We ran HSE06 hybrid DFT on the Rb(Cs) defect in Cs2PtSSe in Imm2, No. 44 (6.25% Rb) and found that its theoretical largest eigenvalue gap in the neighborhood of the Fermi level is 2.128 eV and its theoretical energy gap between occupied and unoccupied states is 2.128 eV.
When the N(O) defect in Rb2OsO2F4 in C2/m, No. 12 (1 in 8) is calculated with r²SCAN+D3(BJ)-ATM (remark: doubtful), the theoretical largest eigenvalue gap in the neighborhood of the Fermi level is 1.037 eV.
When the Sb(Sn) defect in IrSnSe in P2_1/c, No. 14 (1 in 12) is calculated with HSE06 hybrid DFT, the theoretical largest eigenvalue gap in the neighborhood of the Fermi level is 0.645 eV and the theoretical energy gap between occupied and unoccupied states is 0.000 eV.
When Si substituting for As in a sheet of GeAsSe (1 in 12) is calculated with HSE06 hybrid DFT (remark: doubtful: the step to a band edge, which was taken from another method's bands, may not hold here), the theoretical largest eigenvalue gap in the neighborhood of the Fermi level is 1.104 eV.
When I substituting for S (site 4 of 4) in Ag2ZnSiS4 in Pc (1 in 16) is calculated with r²SCAN0, the theoretical largest eigenvalue gap in the neighborhood of the Fermi level is 1.795 eV, the theoretical energy gap between occupied and unoccupied states is 1.780 eV, the total spin magnetic moment of the cell is 1 Bohr magnetons and the maximum local spin moment is 0.280 Bohr magnetons. Measurements on undoped Ag2ZnSiS4 (Pc) find an optical gap of 3.28 eV.
We ran DD-RSH-CAM on a neutral H interstitial in NaSrLaBr6 in P3 (27-atom cell) and found that its theoretical largest eigenvalue gap in the neighborhood of the Fermi level is 3.981 eV, its theoretical energy gap between occupied and unoccupied states is 3.981 eV, its total spin magnetic moment of the cell is 1 Bohr magnetons and its maximum local spin moment is 0.653 Bohr magnetons.
When the V(N)^{×} defect (site 2 of 6) in ScGa2Al3N6 in P3m1, No. 156 (36-atom cell) is calculated with evGW0@r²SCAN, the theoretical largest eigenvalue gap in the neighborhood of the Fermi level is 1.643 eV and the theoretical energy gap between occupied and unoccupied states is 1.367 eV.
When a neutral Ge-on-Hf antisite (site 2 of 2) in Hf3GeO8 in P2/m (24-atom cell) is calculated with sX-LDA, the theoretical largest eigenvalue gap in the neighborhood of the Fermi level is 3.346 eV and the theoretical energy gap between occupied and unoccupied states is 3.346 eV.
We ran r²SCAN+rVV10 on K4Cu2AsSb in Amm2, No. 38 and found that its theoretical largest eigenvalue gap in the neighborhood of the Fermi level is 1.275 eV and its theoretical energy gap between occupied and unoccupied states is 1.275 eV.
When Hf2Sn2S5Se3 in Pm is calculated with r²SCAN+D3(BJ), the theoretical largest eigenvalue gap in the neighborhood of the Fermi level is 0.860 eV and the theoretical energy gap between occupied and unoccupied states is 0.860 eV.
When the In(Ga)^{×} defect (next to 3 As and 1 P) in In2GaPAs2 in Pm, No. 6 (24-atom cell) is calculated with GW (G0W0@r²SCAN), the theoretical largest eigenvalue gap in the neighborhood of the Fermi level is 0.710 eV and the theoretical energy gap between occupied and unoccupied states is 0.710 eV.
We ran DFT (PBEsol) on the Mn(V) defect in α-V2O5 (1 in 8) and found that its theoretical largest eigenvalue gap in the neighborhood of the Fermi level is 0.961 eV and its theoretical energy gap between occupied and unoccupied states is 0.248 eV. As measured, undoped V2O5 (Pmmn) has a band gap of 2.3 eV.
When ilmenite-type NaMnCl3 is calculated with r2SCAN meta-GGA, the theoretical largest eigenvalue gap in the neighborhood of the Fermi level is 3.469 eV and the theoretical energy gap between occupied and unoccupied states is 3.469 eV.
We ran HSE06 hybrid DFT on a neutral Li vacancy in LiCa2ReO6 in C2/m (40-atom cell) (remark: doubtful: the k-mesh, or the interpolation on it, may be too coarse) and found that its theoretical largest eigenvalue gap in the neighborhood of the Fermi level is 2.972 eV and its theoretical energy gap between occupied and unoccupied states is 0.000 eV.
When the Br(Se) defect (next to 1 Cu and 3 Mn) in NaCuMnSe2 in Cm, No. 8 (1 in 12) is calculated with HSEsol, the theoretical largest eigenvalue gap in the neighborhood of the Fermi level is 0.765 eV, the theoretical energy gap between occupied and unoccupied states is 0.765 eV, the total spin magnetic moment of the cell is 1 Bohr magnetons and the maximum local spin moment is 4.417 Bohr magnetons.
We ran GAM on the Ta(Hf) defect in GeHfO3 in R3m, No. 160 (1 in 9) and found that its theoretical largest eigenvalue gap in the neighborhood of the Fermi level is 3.205 eV and its theoretical energy gap between occupied and unoccupied states is 0.469 eV.
We ran rVV10 on cinnabar-type HgSe in P3_221, No. 154 and found that its theoretical largest eigenvalue gap in the neighborhood of the Fermi level is 0.628 eV and its theoretical energy gap between occupied and unoccupied states is 0.628 eV. When HgSe (F-43m) is measured, the band gap is 0.0 eV (zero-gap material).
When Mg2CdZn2Se5 in Imm2, No. 44 is calculated with RS-DDH, the theoretical largest eigenvalue gap in the neighborhood of the Fermi level is 2.674 eV and the theoretical energy gap between occupied and unoccupied states is 2.674 eV.
We ran DFT (PBEsol) on Cs2CaCd2Te4 in P-1, No. 2 and found that its theoretical largest eigenvalue gap in the neighborhood of the Fermi level is 1.521 eV and its theoretical energy gap between occupied and unoccupied states is 1.521 eV.
We ran rVV10 on Mg substituting for Al (next to 4 P) in InAl3P3Sb in R3m (1 in 12) (remark: doubtful: the moment doesn't fit the electron count, so bands are partly filled on this k-mesh) and found that its theoretical largest eigenvalue gap in the neighborhood of the Fermi level is 0.482 eV and its theoretical energy gap between occupied and unoccupied states is 0.000 eV.
When the Co(Ga) defect in AgZn2GaSe4 in Pm, No. 6 (1 in 4) is calculated with HSE06 hybrid DFT (remark: doubtful: the moment doesn't fit the electron count, so bands are partly filled on this k-mesh), the theoretical largest eigenvalue gap in the neighborhood of the Fermi level is 0.848 eV, the theoretical energy gap between occupied and unoccupied states is 0.000 eV, the total spin magnetic moment of the cell is 3.25 Bohr magnetons and the maximum local spin moment is 2.545 Bohr magnetons.
When the P(Te) defect (site 2 of 2) in Ag2Ga2SeTe3 in C2, No. 5 (1 in 12) is calculated with OFR2, the theoretical largest eigenvalue gap in the neighborhood of the Fermi level is 0.498 eV and the theoretical energy gap between occupied and unoccupied states is 0.000 eV.
We ran HSE06 hybrid DFT on the As(Si) defect (site 7 of 10) in SnGeSi10 in Pmm2, No. 25 (1 in 20) and found that its theoretical largest eigenvalue gap in the neighborhood of the Fermi level is 0.353 eV and its theoretical energy gap between occupied and unoccupied states is 0.000 eV.
When rock-salt MgSe in Fm-3m is calculated with evGW@r²SCAN, the theoretical largest eigenvalue gap in the neighborhood of the Fermi level is 3.027 eV and the theoretical energy gap between occupied and unoccupied states is 3.027 eV. In experiments on MgSe (zinc blende, F-43m), the band gap is 4.05 eV (300 K).